Computed values

Calculations on Si2CGe (Pmc21) (-1% biaxial strain in the (100) plane) with AM05 yield a density of states within about 0.2 eV of the Fermi energy of 0.072 states/eV per atom, a total energy per atom referenced to zero strain of 2.575 meV/atom and a mean in-plane normal stress in the tension-positive convention of -2.933 GPa. With DFT (PBEsol), we obtain for Mg$_6$SeS$_2$Te$_3$ (No. 157) an average volume per atom of 28.2 Å^3/atom.